Simulation summary

La2Ga2Te (R-3m) by r2SCAN+rVV10 => interband ε2 (3 eV) 9.7, interband ε2 (5 eV) 10
Ta4NiP (tantalum nickel phosphide) (I422) by r²SCAN => interband ε2 (0.5 eV) 37, interband ε2 (0.75 eV) 46, interband ε2 (1 eV) 40, interband ε2 (1.25 eV) 38, interband ε2 (1.5 eV) 32, interband ε2 (2 eV) 20